CaCu₄N₂ in P4₂/mnm / r2SCAN / formation energy per atom 0.11 eV per atom
Nd₂CuO₄ (neodymium cuprate) in Cmce / r²SCAN+U (remark: 4f moments left out) / magnetization M 0.00 μ_B/atom
Sr2EuMgSi2O8 in P21/c / r2SCAN / V/N 12.8 A^3/atom
CsInO₂ in Pna2₁ / r²SCAN+rVV10 / compression modulus 50 GPa
WC-type ruthenium monoboride / r2SCAN / shear modulus of elasticity 193 GPa / elastic modulus 484 GPa
ordered Mg₀.₁₂₅Zn₀.₈₇₅O in Cm / r2SCAN / formation energy per atom -1.79 eV per atom
KMg4(PO4)3 in Pnnm / r2SCAN (remark: without LO-TO splitting) / highest optical phonon frequency at Γ 1209 cm⁻¹
SiSe (silicon monoselenide) in P6₃mc, wavelength: 248 / HSE06 with independent particles, at long wavelengths / long-wavelength refractive index (HSE06-IPA) 2.42 / static birefringence Δn (HSE06, IPA) 0.540
ordered Mg₀.₅Zn₀.₅O in R3̄m / G₀W₀@r²SCAN / difference between the direct and fundamental band gaps (G0W0 from r2SCAN) 0.44 eV
scandium aluminate perovskite in Pnma / r2SCAN / computed direct band gap 5.36 eV
Al₂As₄GaGeLi in R3m / r2SCAN / V/N 22.8 A^3/atom
B₂C₂Li in P3̄m1 / r2SCAN / D_calc 2.06 g/cm^3 / E_hull (compound itself excluded from the hull) 262 meV atom⁻¹ / atomization energy per atom 5.87 eV per atom / DOS(EF) 0.24 per eV per atom
Ac4IrCSeI in C2/m, (001) surface / r2SCAN / E_surf 0.31 J m⁻²
As₃GeIrOs in Pm / HSE06 / computed direct band gap 0.84 eV
Al₂O₅Si in I4₁/amd, temperature: 600 / Boltzmann equation in PET-MAD, on a structure that the potential relaxed and DFT didn't / orientationally averaged κph at T = 600 K from the BTE with MLIP force constants 8.40 W/m-K / BTE-calculated κ_latt in the direction of easiest heat flow at 600 K (ML interatomic potential) 10.32 W/m-K / LTC in the most thermally resistive direction at 600 K from the phonon Boltzmann equation with MLIP force constants 4.56 W/m-K / highest-to-lowest directional ratio of lattice thermal conductivity κl at 600 K obtained by solving the BTE with a machine learning potential (MLP) 2.26 / isotropic average of κl at 600 K in the absence of isotopic disorder (MLFF-based Boltzmann transport calculation) 8.41 W/m-K / mean relative phonon linewidth at 600 K (BTE, machine-learning potential) 4.15 %
As₄Br₄Cd₅Hg₃ in Pmm2 / r²SCAN+rVV10 / conduction-band density of states effective mass 0.18 mₑ / hole DOS mass 2.51 mₑ / smallest splitting between the lowest and next conduction bands near the conduction band minimum 0.92 eV / electron effective mass in the lightest direction 0.13 mₑ / electron effective mass in the heaviest direction 0.27 mₑ / splitting between the spin-up and spin-down conduction band minima 0.00 eV
Cu₃InS₄ in I4̄2m / r2SCAN / V/N 19.1 A^3/atom
InBr₃ (indium(III) bromide) in R3̄m, temperature: 300 / r2SCAN / κL along c at 300 K (r2SCAN-BTE) 0.44 W/m-K
Ag₆Mg₉Sb₈ (210) in F4̄3m / r2SCAN / E_surf 0.58 J m⁻²
AuLaTe in Pnma / PBEsol / shear modulus of elasticity 16 GPa / elastic modulus 45 GPa
FN₃Sr (112̄2) in P6̄m2 / r2SCAN / E_surf 0.36 J m⁻²
Ba₄InO₁₂Pb₂Tl in R3̄ / r²SCAN+rVV10 / D_calc 7.98 g/cm^3 / atomization energy per atom 4.62 eV per atom / DOS(EF) 0.364 per eV per atom
Mo₂S₆W in Cmcm / HSE06+D3 / computed energy band gap 1.28 eV
LaO₆TaTi in P312 / HSE06 / computed energy band gap 5.18 eV